Simulation summary

Task: estimate the rev-vdW-DF2 result for tetragonal CdK2F2I2 [P4/mmm].
Answer: directionally averaged hole effective mass (harmonic mean) 0.814 m₀

Q: What does PBE give for tetragonal CuLiS [P-42m]?
A: The directionally averaged hole effective mass (harmonic mean) is 0.376 m₀, the polycrystalline shear modulus in the Voigt-Reuss-Hill approximation is 33.73 GPa, the Hill-averaged Young's modulus is 86.40 GPa, the max. Γ phonon freq. (computed cell) is 432.2 cm^-1 and the E − E(F-43m ordering) is 17.75 meV per atom.

Task: estimate the GFN1-xTB (tight binding) result for trigonal ordered WS0.75Se1.25 [P3m1] (+2.25% uniaxial strain along [0001]) (remark: doubtful).
Answer: directionally averaged hole effective mass (harmonic mean) 1.232 m₀

Task: estimate the PBEsol result for monoclinic TaNO [C2/m] (-1.5% uniaxial strain along [010], other dimensions held).
Answer: directionally averaged hole effective mass (harmonic mean) 1.007 m₀, strain energy Es 4.130 meV per atom and uniaxial normal stress (compression negative) -6.249 GPa

Q: What does LDA give for rhombohedral In2Sc2YN5 [R3m] (+1.6% biaxial strain in the (0001) plane)?
A: The directionally averaged hole effective mass (harmonic mean) is 0.574 m₀, the strain energy Es is 7.898 meV per atom and the mean in-plane stress σ∥ (positive = tensile) is 6.620 GPa.

Q: What does r2SCAN give for trigonal ordered MoSe0.25Te1.75 [P3m1] (+1% biaxial strain in the (0001) plane)?
A: The directionally averaged hole effective mass (harmonic mean) is 1.239 m₀.

Q: What does r2SCAN give for tetragonal HfZnAu2S4 [I-42m] (remark: doubtful)?
A: The directionally averaged hole effective mass (harmonic mean) is 3.961 m₀.

Task: estimate the optB88-vdW result for hexagonal ZrSiC2 [P6_3mc] (-3% biaxial strain in the (0001) plane).
Answer: directionally averaged hole effective mass (harmonic mean) 0.588 m₀, strain energy Es 25.82 meV per atom and mean in-plane stress σ∥ (positive = tensile) -10.69 GPa

Task: estimate the LDA result for H2SeO4 [P212121] (-0.5% uniaxial strain along [010]) (remark: doubtful).
Answer: directionally averaged hole effective mass (harmonic mean) 4.445 m₀

Q: What does PBE+D3(BJ) give for B2NP [P-6m2]?
A: The directionally averaged hole effective mass (harmonic mean) is 0.107 m₀.

Task: estimate the PBE result for beta-Y2Si2O7 [C2/m] (remark: doubtful).
Answer: directionally averaged hole effective mass (harmonic mean) 2.598 m₀

Task: estimate the LDA (VWN) result for ZnSnO2 [P4mm] (remark: doubtful).
Answer: directionally averaged hole effective mass (harmonic mean) 0.959 m₀